Within HSE06 (relaxed in HSE06), a substitutional nitrogen impurity (N_O) in an amorphous oxide of Ga and Zn in the atomic ratio 1:1 (O site with Ga–O = 1.83 Å and Zn–O = 1.97, 2.07, 2.31 Å before defect formation) (remark: a learned potential made the glass; not checked against measurements, and a related check on crystals missed; one site in one model) is found to have a correlation energy U of 0.24 eV. Within RPBE//rev-vdW-DF2, the reaction CH3CCHCCH2* → CH3CCHCCH* + H* on Ni/Si-terminated NiSi(111) (remark: not checked against measurements) is found to have a ΔE_r (each adsorbed species calculated separately) of -0.09 eV. Mo(NtBu)2(NMe2)2 adsorbed on amorphous SiO2 with 2.1 OSiMe3 and 2.1 OH per nm² (coverage 0.69 per nm², intact) was studied in r2SCAN+rVV10 (remark: one small patch, and a learned potential made the glass; the surface is metastable, as it has a lower form), where its surface preparation energy (distortion to the adsorption geometry) equals 0.16 eV, its ΔE_def of the adsorbate equals 0.05 eV, its interaction energy of adsorbate and substrate frozen in their adsorbed geometries equals -1.18 eV and its change in nonlocal dispersion energy on adsorption equals -0.95 eV. The reaction Ru(tmm)(CO)3 → Ru(tmm)(CO)2* + CO (Ru(tmm)(CO)3 = tricarbonyl(trimethylenemethane)ruthenium) at a full inhibitor layer of butanethiol (bound by BuSH + OH* → C4H9S* + H2O; 3.0 per nm²) on hydroxylated monoclinic ZrO2(-111), with 4.5 bridging OH per nm² (1.33 nm² cell) was studied in ωB97M-V//r2SCAN+rVV10 (remark: not checked against measurements), where its ΔE_r for forming the adsorbed products from the non-interacting reactants equals 0.86 eV. Within DFT-PBEsol, a freestanding (0001) thin film (t = 1.78 nm) of cobalt (Co) (P6₃/mmc, No. 194) (thickness of 9 atomic planes) (remark: not checked against measurements) is found to have an excess energy with respect to bulk at 0 K of 0.183 eV per atom and a surface excess energy based on nominal area at 0 K of 2.53 J/m^2. Within HSE06 on r2SCAN geometries, an O atom (bonded to 2 Ga and 1 Zn; 3.77 Å from the defect) at interstitial H (charge -1; as a hydroxyl; nearest metals Zn at 2.4 Å, Ga at 2.6 Å, In at 2.6 Å, In at 2.9 Å and Zn at 3.2 Å) in amorphous InGaZnO4 (remark: such values missed their lab check; a learned potential made the glass; it may ionize in a larger cell; metals trap two of the electrons, and in HSE06 such forms are almost never as stable as charge +1; includes a lasting rearrangement of the glass) is found to have a ¹⁷O quadrupolar coupling constant C_Q of 3.33 MHz. O at an interstitial site of the Σ5 (210)[001] symmetrical tilt boundary in CsCl-structured NiAl (most energetically favourable interstice, solute density of one atom per 0.73 nm²) was studied in DFT (r2SCAN) (remark: not checked against measurements), where its E_segr vs interstitial solute in bulk NiAl (<0 = bound) equals -2.22 eV. Mg₃Co₂Ga₇ (C2/c, No. 15) (DFT-r2SCAN optimised structure, a_0 < c_0 < b_0) was studied in LAK + Boltzmann transport with a constant mean free path (remark: the same calculation in r2SCAN missed its lab check; so anisotropic that a polycrystal's value can lie far from the mean), where its apparent carrier conc. n_Hall at 295 K (from magnitude of avg. R_H) equals 4.09 ×10²² cm⁻³ and its Hall mobility per nm of mean free path at 295 K equals 0.717 cm² V⁻¹ s⁻¹. Within transition-state theory on HSE06-D3(BJ)//r2SCAN+rVV10, aniline adsorbed on amorphous Si₂N₂O substrate exposing 1.7 NH₂, 3.4 OH and 3.4 NH sites per square nanometer (lateral cell area 1.18 nm², under 10 Pa of gas) (remark: not checked against measurements; one patch of a glass that a learned potential made; the slab has a lower form) is found to have a base-10 logarithm of the equilibrium fractional coverage of the intact adsorbate at 250 °C, without reactions of -5.2. MoCl5 adsorbed on a full inhibitor layer of aniline (bound by aniline + OH* → C6H6N* + H2O; 2.7 per nm²), less one molecule per cell, on amorphous TiO₂ with 4.1 OH/nm² (simulation cell cross-section 1.46 nm²) was studied in r2SCAN+rVV10 (remark: not checked against measurements; one patch of a glass that a learned potential made), where its adsorption energy of the intact molecule, negative when bound equals -1.81 eV. Within LAK ΔSCF on r2SCAN geometries, a Zr atom (bonded to 6 O at 2.00 to 2.46 Å and 1 Cl at 2.47 Å; bonded to the added Cl; 3.4 Å into the monoclinic ZrO2(010) from the electrode's outer plane) at Cl on O's site (2.1 Å into the monoclinic ZrO2(010) from the electrode's outer plane) in a stack of monoclinic ZrO₂(010) sandwiched between TiN(001) electrodes with an excess of 5.5 O atoms/nm² (remark: atoms' shifts narrowly missed their lab check; one small model of the interface; a final state screened by an electron from the metal, up to 1 eV under the poorly screened one; the oxide's binding energies are probably too high) is found to have a Zr 3d core-level shift relative to the free ZrF₄ molecule (solid BE from E_F, molecular BE from E_vac) of -8.92 eV. Within optB88-vdW//rev-vdW-DF2, the reaction HCN* → CN* + H* on Si-terminated ZrSi2(021) (axes c < a < b) (remark: not checked against measurements) is found to have a ΔE_r (each adsorbed species calculated separately) of -0.09 eV. the gas-phase dissociative electron attachment e⁻ + MoOCl(OMe) → MoCl(OMe) + O⁻ was studied in ωB97M-V//ωB97X-D3(BJ) (remark: not checked against measurements), where its reaction threshold energy from thermochemistry at 0 K equals 5.14 eV. A Ga atom (neighbours O at 1.91, 1.94, 1.94, 1.94 and 2.03 Å; nearest metal Ga at 2.87 Å; 2.43 Å from the defect) at an O vacancy (charge +1; the missing O was bonded to 2 Ga; nearest metals Ga at 1.9 Å, Ga at 2.4 Å, Zn at 2.7 Å, Ga at 2.9 Å and Zn at 3.0 Å) in amorphous In-Ga-Zn oxide (In:Ga:Zn = 1:4:1) was studied in LAK on r2SCAN geometries (remark: not checked against measurements; a learned potential made the glass; the isotropic part lacks core polarization; this form is never the stable one in HSE06), where its ⁶⁹Ga isotropic HFC constant equals 52.1 MHz, its gallium-69 principal hyperfine value of least magnitude equals 46.3 MHz, its intermediate-magnitude ⁶⁹Ga A-tensor principal component equals 46.4 MHz and its gallium-69 principal hyperfine parameter A of largest magnitude equals 63.6 MHz. a free-standing HfO₂ slab (parent phase: monoclinic P21/c, orientation: (111), cation layers: 5) (with 1 adsorbed HF per face in a 49 Å² surface unit cell) was studied in r2SCAN+rVV10 (remark: not checked against measurements), where its surface excess stress parallel to the cell edge of length 7.26 Å (positive values indicate tension) equals 4.44 N/m, its surface stress τ transverse to the 7.26 Å unit-cell edge (τ > 0 tensile) equals 1.37 N/m and its magnitude of the surface shear stress along the 7.26 Å cell edge equals 0.89 N/m. the gas-phase reaction TaCl5(NHMe2) → TaCl5 + HNMe2 was studied in PBE0-D3(BJ), where its R(Ta-N_LG) in the reactant, LG = leaving group equals 2.373 Å, its total Wiberg-Mayer bond order to the leaving ligand equals 0.36, its relaxed force constant of the cleaved bond, before cleavage equals 98 N/m, its QTAIM charge of the leaving ligand in the reactant equals 0.12 e and its ΔE_elec for dissociation into unrelaxed fragments equals 179 kJ mol⁻¹.